Simulation summary

compound, space group, system, functional, remark, result
cubic Pd, No. 225, "argon hopping between interstitial positions, Ar substituting for Pd and displacing it when at rest, top saddle along the 3D diffusion path, Ar bonded to 6 Pd, host Pd shifted off ideal lattice positions", r²SCAN, "run without spin, though r2SCAN would give the crystal moments; rough, from a coarse k-mesh", Ω_rel 33.1 Å^3
ferroelectric orthorhombic HfO2, -, "substitutional titanium impurity at the hafnium site (Ti_Hf), charge -1, spin 1/2, about C1 symmetry, nucleus: Hf with 7 O at 2.05 to 2.29 Å, 3.37 Å from the atom with the most spin", PBEsol on HSE06 geometries, the electron may be partly the host's own, integrated spin magnetization in the atom's Voronoi volume 0.006 electrons
wurtzite GaN, P63mc, "interstitial W, charge +1, spin 1/2, about Cs symmetry, nucleus: Ga with 4 N at 1.89 to 1.98 Å and 1 W at 2.57 Å, 2.57 Å from the atom with the most spin", HSE06, the isotropic part lacks core polarization, A_iso(⁶⁹Ga) -34.1 MHz; dipolar hyperfine coupling T(⁶⁹Ga) (A∥ = A_iso + 2T) 2.78 MHz
O-site Cl in amorphous In-Ga mixed oxide ([In]:[Ga] = 2:1), -, at an O position whose bonds measured 1.87 and 1.89 Å to Ga and 2.41 and 2.47 Å to In before the defect was created, HSE06, a learned potential made the glass; not checked against measurements; one site in one model; includes a lasting rearrangement of the glass, "Fermi level, counted upwards from the conduction band minimum, at which the ion takes two electrons and parts into a neutral O vacancy and a distant ion (charge +1) 0.82 eV"
"initially bare NbN(100) after substitution of 5.2 N per nm², each by 3 F", -, A = 0.78 nm² per surface cell, RPBE//r2SCAN+rVV10, "a rebuilt layer, which a real surface needn't reach; the slab may be too thin", WF 5.72 eV; work function change relative to the unmodified surface 2.72 eV
gaseous NiMe2(cod), -, "name: (1,5-cyclooctadiene)dimethylnickel", binary-encounter-Bethe (BEB) theory on Hartree-Fock orbitals with an ωB97M-V threshold, not checked against measurements; its ionization threshold is unsure, Maxwell-averaged electron ionisation rate coefficient ⟨σv⟩ at Te = 2 eV 9.4e-16 m³/s; Maxwell-averaged electron ionisation rate coefficient ⟨σv⟩ at Te = 3 eV 6e-15 m³/s; Maxwell-averaged electron ionisation rate coefficient ⟨σv⟩ at Te = 5 eV 3.5e-14 m³/s; Maxwell-averaged electron ionisation rate coefficient ⟨σv⟩ at Te = 10 eV 1.8e-13 m³/s
MoCl4F + HF → MoCl3F2 + HCl (gas-phase protonolysis), -, -, ωB97M-V//ωB97X-D3(BJ), this method missed its lab check on transition metals' reaction enthalpies, heat of reaction ΔH at 298 K -14.1 kJ/mol; Gibbs free energy of the products relative to the reactants at 100 °C and 1 bar -15.1 kJ/mol; Gibbs free energy of the products relative to the reactants at 200 °C and 1 bar -15.4 kJ/mol; Gibbs free energy of the products relative to the reactants at 300 °C and 1 bar -15.7 kJ/mol; Gibbs free energy of the products relative to the reactants at 400 °C and 1 bar -16.0 kJ/mol
amorphous Ga-Zn mixed oxide with a molar Ga-to-Zn ratio of 1:5, -, "Zn atom (neighbours O at 2.00 and 2.08 Å; H at 1.72 Å; nearest metal Zn at 2.65 Å; 1.62 Å from the defect) at an O vacancy holding one H (charge -1; as H on metal; the missing O was bonded to 4 Zn; nearest metals Zn at 1.6 Å, Zn at 1.8 Å, Zn at 1.8 Å, Zn at 2.5 Å and Zn at 3.4 Å)", r²SCAN, "such values missed their lab check; a learned potential made the glass; metals trap two of the electrons, and in HSE06 such forms are almost never as stable as charge +1", ⁶⁷Zn NQCC (C_Q) -13.3 MHz; asymmetry parameter of the nuclear quadrupole interaction 0.68
"bixbyite-phase In2O3(111) after hydroxylation, with 3.4 OH/nm² in bridging positions", -, "Cl atom (bonded to In of the surface; accepting an H bond from O) of reacted HCl (split into Cl (on In) and H (on O)), adsorbed at an areal density of 0.56/nm²", PBEsol ΔSCF on r2SCAN+rVV10 geometries, "its lab check passed, but had no case like this; other products may be lower", "Cl 2p3/2 core-level binding energy (CLBE, from the surface's pre-adsorption vacuum level, aligned to one measured peak) 202.87 eV"
amorphous CaMgSi2O6, -, "reaction Ca-O + HF → Ca-F + H-O of one molecule with one Ca-O bond, at one 2.36 Å bond picked as typical, with the attacked Ca bonded to 6 O, and the leaving O to 1 Si, 1 Mg and 1 Ca at angles of 104° and 129° to the bond, at the transition state", r2SCAN+rVV10, a learned potential made the glass; other bonds change too; the attacked bond doesn't fully break, distance of the departing oxygen atom from the attacked calcium atom 2.60 Å; interatomic distance from the attacked Ca center to the F of the reacting molecule 2.23 Å; interatomic distance between the reacting molecule's F and the migrating H 1.89 Å; d(O_leaving–H_transferred) 1.00 Å
B out-diffusion at the Cu(110) surface, -, "θ_B = 1.8 nm⁻², IS: lowest subsurface minimum at depth ≤ 2.15 Å, FS: lowest on-surface minimum", BEEF-vdW + harmonic transition-state theory on rescaled rev-vdW-DF2 geometries and vibrations, not checked against measurements; a host atom moved far off its site; the saddle leads to a state with a displaced host atom, lg(k/s⁻¹) at 200 °C 10.1; lg(k/s⁻¹) at 300 °C 10.6; lg(k/s⁻¹) at 400 °C 10.9
gaseous GeF4(PH3), -, name: tetrafluoro(phosphine)germanium, binary-encounter-Bethe (BEB) theory on G0W0 levels//ωB97X-D3(BJ), not checked against measurements, electron-impact total ionization cross section (TICS) at 100 eV 11.4 Å²; electron-impact total ionization cross section (TICS) at 200 eV 9.94 Å²; electron-impact total ionization cross section (TICS) at 500 eV 6.31 Å²; electron-impact total ionization cross section (TICS) at 1000 eV 3.95 Å²
amorphous InGaZnO_x (In/Ga/Zn molar ratio 3/2/1), -, "O atom (neighbours Ga at 1.83 Å (which has 4 O), Zn at 1.86 Å (4 O), In at 2.17 Å (6 O); 2.95 Å from the defect) at an O vacancy (charge 0; the missing O was bonded to 2 In and 1 Zn; nearest metals In at 1.6 Å, In at 2.3 Å, Ga at 2.8 Å, Zn at 2.9 Å and Ga at 3.4 Å), 1 eV broadening, energies calibrated against the measured ZnO peak", LAK with a full core hole on r2SCAN geometries, such values missed their lab check; a learned potential made the glass, "E_onset (O K-edge, σ = 0.25 Mb) 532.12 eV; absorption-weighted mean photon energy ⟨E⟩ at the O K edge from 528 to 548 eV 538.47 eV; oxygen K-edge absorption peak energy (1st of 4 peaks) 534.6 eV; O K-edge absorption peak energy (2nd of 4 peaks) 538.2 eV; O K-edge XAS peak energy E_peak (3rd of 4) 542.4 eV; oxygen K-edge absorption peak energy (4th of 4 peaks) 546.0 eV"
cubic ordered AlSb0.75As0.25, No. 215, "substitutional germanium impurity at the aluminum site (Ge_Al), chemically ordered alloy", r2SCAN+rVV10, -, Bader charge on Ge for defect charge state q = +1 0.17 e
hexagonal TaSi2, No. 180, tin hopping between interstitial positions, PBEsol on r2SCAN geometries, not checked against measurements, Em along [001] 2.26 eV; upper bound on the migration barrier for three-dimensional diffusion 2.73 eV; highest saddle-point energy along the Sn diffusion path relative to bulk Sn 7.84 eV
the aqueous cleavage of the Si-O bond of Si(OH)2-O in the ring Si(OH)2O(SiH2O) (a cluster model of strained SiO2) by water (helped by NH3), -, "3 further explicit waters, etchant at 1 mol/L, an alternative to the lowest path found, associative path", ωB97M-V/C-PCM//B3LYP-D4, this method missed its lab check, maximum Gibbs energy rise from the reactants or any minimum to a later transition state at 25 °C 30.8 kJ/mol
SiC, F-43m, "V on Si's site at the C core of the 90° Shockley partial, Burgers vector 1/6⟨112⟩, line along ⟨110⟩, glide plane (111), core structure: glide set, with the double-period reconstruction, one defect per 12.3 Å of line", r²SCAN, not checked against measurements, (+1/0) transition level above the bulk valence band maximum for the defect at the dislocation core 0.70 eV; (0/-1) transition level above the bulk valence band maximum for the defect at the dislocation core 1.64 eV; (+1/0) transition level above the bulk valence band maximum for the defect in bulk material 1.07 eV
zinc in place of an ruthenium atom in amorphous Ru46W28N26, -, mean of the per-site values, r²SCAN, a learned potential made the glass, Bader charge of Zn 0.39 e; QTAIM atomic volume of Zn 10.9 Å^3; atomic magnetic moment of Zn 0 μB; distance from Zn to its nearest neighbor 2.10 Å
amorphous In-Ga-Zn oxide (In:Ga:Zn = 1:3:6), -, "O atom (bonded to 2 Ga and 1 Zn; 2.87 Å from the defect) at an O vacancy holding one H (charge +1; as H on metal; the missing O was bonded to 1 Ga and 3 Zn; nearest metals Zn at 1.7 Å, Zn at 2.1 Å, Ga at 2.7 Å, Zn at 2.7 Å and Ga at 3.5 Å)", r²SCAN, such values missed their lab check; a learned potential made the glass, electric quadrupole coupling constant C_Q of the O-17 nucleus 5.15 MHz; asymmetry parameter of the nuclear quadrupole interaction 0.79
polar o-HfO2 with 12.5% of the cations replaced by Eu and 3.12% of the O sites left vacant as compensation, -, "no applied stress, one quasirandom Hf28Eu4O62 supercell, single-domain homogeneous reversal, Pbcm-mediated, O crossing from one side of the cation planes to the other", r²SCAN, not checked against measurements, "switching barrier Eb 186.2 meV per formula unit; reaction energy of polarization switching, E_final − E_initial, without dopant rearrangement 28.0 meV per formula unit; half the switched polarization along c 69.8 μC/cm²"
diamond cubic Si, -, "aluminum–gallium complex (Al_Si–Ga_Si), net magnetization 0 μB (q = 0), 1 μB (q = -1)", DD-r2SCAN + one-dimensional multiphonon theory with HSE06 coupling, "from an extrapolated curve; such values missed their lab check badly, and real capture can be far faster", "electron trapping cross-section at 300 K, direct multiphonon mechanism, trap charge 0 before capture 2.9e-18 cm²"
crystalline GaAlAs2 (P-4m2) with 6.8×10²⁰ cm⁻³ of Si impurities at 6.25% Ga-site occupancy, -, "ordered alloy, periodically repeated neutral dopants, lattice constants fixed at the undoped r2SCAN values, no SOC", TASK on r2SCAN geometries, not checked against measurements, shift of the lowest split CBM level upon doping -0.217 eV; spectral weight of the lowest level of the split conduction band edge 39 %; shift with doping of the next-to-lowest level of the split conduction band minimum (CBM) -0.084 eV; spectral weight of the first excited sublevel of the split conduction band minimum (CBM) 48 %; doping-induced conduction band edge shift ΔEc for the third split level from the bottom 0.087 eV; spectral weight of the third-lowest CBM-derived level 8 %
"TiN(111) slab capped by a complete O plane in place of the next N plane, with one O–H bond per three capping O atoms", -, "N atom (in C11H24HfN3, which has no bond to the surface; bonded to H, 2 C and Hf; donating 2 H bonds to O) of reacted HfCp(NMe2)3 (turned into C11H24HfN3 (with H from the slab, with no bond to the surface)), adsorbed at an areal density of 0.62/nm²", r2SCAN+rVV10, an idealized termination; other products may be lower, bond distance R(N–H) 1.03 Å; bond distance R(N–C) 1.49 Å; bond distance R(N–Hf) 2.28 Å; minimum d(H···A) for hydrogen bonds donated to O 2.16 Å; height above the topmost non-hydrogen atom of the adsorbate-free surface 2.4 Å
regular silicon-oxygen bond near the interface of amorphous La2O3 on amorphous SiO2, -, "2.7 Å into the amorphous SiO2 from interface 1, total charge 0, reaction: among the atoms of Si-O + HF, a step that breaks La-F, La-O, La-O, La-O, La-F, O-Si and O-H and forms La-O, La-O, La-O, La-O, La-H, O-H and Si-F", r²SCAN, one path at one site in one model; may include a change elsewhere in the stack; not checked against measurements, "energy change from the isolated neutral site and gaseous HF to the initial state -1.49 eV; FS energy referenced to the separated reactants, neutral site and gas-phase HF -0.94 eV"
a-Si3N4 terminated by F (4.3 nm⁻²) and NH (4.3 nm⁻²), -, "F atom (in F5W; bonded to W; one of 5 alike) of reacted WF6 (split into F5W (on N) and F (on Si)), adsorbed at an areal density of 0.86/nm²", r2SCAN ΔSCF on r2SCAN+rVV10 geometries, "its lab check passed, but had no case like this; one small patch, and a learned potential made the glass; the surface is metastable, as it has a lower form; other products may be lower; less sure, as electrons probably drifted into a level that the hole pulls down", "F 1s core-level binding energy (CLBE, from the surface's pre-adsorption vacuum level, aligned to one measured peak) 690.70 eV"
wurtzite ZnS with Mg on 16.7% of the cation sites, -, "stress-free, one quasi-random Zn40Mg8S48 cell, lowest unconstrained path found for polarization reversal in 48 formula units", HSE06 on r2SCAN+rVV10 geometries, not checked against measurements, switching barrier Eb 66.9 meV per formula unit
wurtzite-structure ZnO with 8.33% of its cation sites occupied by Cd, -, "(0001) film, biaxial strain ε = -3%, one Zn44Cd4O48 quasirandom cell, lowest-lying unconstrained +P to −P path found, 48 f.u.", r²SCAN, not checked against measurements, switching barrier Eb 68.6 meV per formula unit
diamond-cubic Ge, -, "nitrogen-vacancy complex (N_Ge–V_Ge), minimum-energy configuration at every charge state", r²SCAN, the spin is unsure, "relaxation volume of the defect with charge -1, electron chemical potential at the VBM -33.3 Å^3; relaxation volume in charge state -1 with the Fermi level at the conduction band minimum -40.8 Å^3; ∂E^f/∂ε_biax, (001) plane, tensile ε > 0, q = -1, EF = VBM 194 meV/%; strain derivative of the defect formation energy for uniaxial stress along [110] (tensile strain positive), charge state -1, EF at the VBM, minimum over defect orientations 30 meV/%; strain coefficient of the formation energy (tension positive) for uniaxial loading along [110] with free lateral relaxation, most positive over orientations, charge -1, Fermi level at EV 160 meV/%"
gas-phase ligand-exchange reaction VCl4 + Al(C2H5)3 → V(C2H5)Cl3 + Al(C2H5)2Cl, -, -, CCSD(T)//ωB97X-D3(BJ), not checked against measurements, heat of reaction ΔH at 298 K -73.7 kJ/mol
OH-covered a-SiO2 with 4.1 OH sites per nm², -, "reaction O-H* + O-Zr(NEt2)3* → (O)2Zr(NEt2)2* + HNEt2 (later ligand exchange; following O-H* + Zr(NEt2)4 → O-Zr(NEt2)3* + HNEt2; the grafted Zr is bonded to one O of the surface), lateral cell size 1.45 nm²", RPBE//r2SCAN+rVV10, r2SCAN+rVV10 missed its lab check on barriers; may be largely strain; one patch of a glass that a learned potential made, "activation energy 0.17 eV; reverse barrier height measured from the adsorbed product state 0.52 eV; effective activation barrier E_eff (maximum height of any state above any preceding state, desorption included) 0.17 eV"
"attack of HF2⁻, accompanied by NH4⁺, that cleaves the Ge–Si bond of GeH(OH)2-SiH3 (a molecular model of SiGe) in water", -, "3 extra explicit H2O, [preassociated etchant] = 1 M, associative mechanism", ωB97M-V/C-PCM//B3LYP-D4, "this method missed its lab check; no saddle was found, so a constrained structure stands in for it", ΔG of TS1 for Ge-F bond formation at 25 °C with respect to the separate reactants 53.1 kJ/mol
wurtzite AlN, -, "calcium–vacancy complex (Ca_Al–V_Al), net magnetization 2 μB (q = +2), 1 μB (q = +1)", r²SCAN, the same atoms are lower as another defect; this method missed its lab check, E(2+/+) - E_VBM 0.13 eV; E_CBM - E(2+/+) 4.78 eV